First-principles data

Compound, Space group, Case, Theory, Result
CrVMo2O6, R3, -, r2SCAN+U, field gradient Vzz (Cr) -0.68 ×10²¹ V/m²; field gradient's asymmetry (Cr) 0.00; quadrupole coupling size (Cr) 2.45 MHz; highest NQR line (Cr) 1.23 MHz; field gradient Vzz (V) 7.36 ×10²¹ V/m²; field gradient's asymmetry (V) 0.00
rhombohedral BaMgAu4Sn2, "R-3m, rhombohedral", -, r2SCAN, states at the Fermi level per eV per atom of its element (Ba 5d) 0.53; states at the Fermi level per eV per atom of its element (Au 5d) 0.068; states at the Fermi level per eV per atom of its element (Sn 5s) 0.054; states at the Fermi level per eV per atom of its element (Sn 5p) 0.47
tetragonal TaVPd, "P4/nmm, tetragonal", -, r2SCAN, states at the Fermi level 0.87 per eV per atom
monoclinic RuZn2Ga, "P2_1/m, monoclinic", 99Ru Mössbauer spectroscopy, r2SCAN, isomer shift against Ru metal (Ru) -0.58 mm/s; quadrupole coupling (Ru) 0.08 mm/s; field gradient Vzz (Ru) 1.04 ×10²¹ V/m²; field gradient's asymmetry (Ru) 0.28
tetragonal BaIr2GeP, "I4mm, tetragonal", -, r2SCAN, mean Bader charge (Ba) 1.33 e; mean Bader charge (Ir) -0.55 e; mean Bader charge (Ge) 0.01 e; mean Bader charge (P) -0.24 e
tetragonal NbRh, "P4/mmm, tetragonal", -, r2SCAN, interband ε2 (0.5 eV) 41; interband ε2 (0.75 eV) 28; interband ε2 (1 eV) 21; interband ε2 (1.25 eV) 17; interband ε2 (1.5 eV) 20; interband ε2 (2 eV) 37
double perovskite Ca2NiWO6, -, -, r2SCAN+U, electron mass (at 8° from the normal to the ab plane) 2.3 m_e; electron mass (along b) 3.0 m_e; electron mass (at 8° from a) 8.8 m_e
tetragonal Zr4RhCd, "P4/mmm, tetragonal", -, r2SCAN, interband ε2 (3 eV) 13; interband ε2 (5 eV) 10